Computed values

1. Y2Ni2Cu (Immm): PET-OMat-S (machine-learned potential) lowest q = 0 optical phonon frequency ν_opt (minus sign if imaginary) 110.7 cm^-1
2. MnP-type PtSi, +2% uniaxial strain along [001]: GGA-PBEsol lowest q = 0 optical phonon frequency ν_opt (minus sign if imaginary) 17.44 cm^-1
3. half-Heusler MgPtSn: GGA-PBEsol lowest q = 0 optical phonon frequency ν_opt (minus sign if imaginary) 145.3 cm^-1, EPC constant λ 0.328, electronic MFP λe (T = 300 K) 14.42 nm
4. Y2Pd4AlGa3 (Amm2): HSE lowest q = 0 optical phonon frequency ν_opt (minus sign if imaginary) 53.25 cm^-1
5. Al7P5As2 (R3m): GGA-PBEsol lowest q = 0 optical phonon frequency ν_opt (minus sign if imaginary) 48.26 cm^-1, average ε∞ 8.625, Tr(κL)/3 at 300 K 38.38 W/m-K, in-plane (⊥ c) lattice thermal conductivity at 300 K 46.11 W/m-K, phonon thermal conductivity along the c-axis at 300 K 22.91 W/m-K, isotopically pure lattice thermal conductivity κ_pure at 300 K, averaged over x, y and z 38.38 W/m-K
6. GeTe (P63/mmc): GGA-PBEsol lowest q = 0 optical phonon frequency ν_opt (minus sign if imaginary) -57.54 cm^-1
7. C3Si5 (R3m): r²SCAN lowest q = 0 optical phonon frequency ν_opt (minus sign if imaginary) 121.3 cm^-1
8. SrCaBi2O6 (R3), -1.5% biaxial strain in the (10-10) plane: GGA-PBEsol lowest q = 0 optical phonon frequency ν_opt (minus sign if imaginary) 93.51 cm^-1, average ε∞ 5.138, n∞ (orientational average) 2.267
9. TaSn3Se8 (P2/m): rVV10 lowest q = 0 optical phonon frequency ν_opt (minus sign if imaginary) -94.88 cm^-1
10. AlB2-type YSi2, +3.6% shear strain between [0001] and [1-100]: rev-vdW-DF2 lowest q = 0 optical phonon frequency ν_opt (minus sign if imaginary) 125.3 cm^-1
11. ZnPd2Cu (Fm-3m), -0.8% biaxial strain in the (110) plane: r²SCAN lowest q = 0 optical phonon frequency ν_opt (minus sign if imaginary) 157.2 cm^-1
12. Ba2LaRuO6 (R-3), +0.75% biaxial strain in the (0001) plane: GGA-PBEsol (remark: not the ground state) lowest q = 0 optical phonon frequency ν_opt (minus sign if imaginary) 61.88 cm^-1
13. L1₂-ordered Pt3Ag, -1.6% uniaxial strain along [001]: HSE lowest q = 0 optical phonon frequency ν_opt (minus sign if imaginary) 120.5 cm^-1
14. SiSe2 (C2221): r²SCAN lowest q = 0 optical phonon frequency ν_opt (minus sign if imaginary) -30.51 cm^-1, average ε∞ 5.875, n∞ (orientational average) 2.424
15. AlSeCl7 (P1), at 8 GPa: MACE-MPA-0+D3(BJ) (machine-learned potential) lowest q = 0 optical phonon frequency ν_opt (minus sign if imaginary) 72.44 cm^-1
16. CaRh2O6 (P-31m): GGA-PBEsol lowest q = 0 optical phonon frequency ν_opt (minus sign if imaginary) 151.0 cm^-1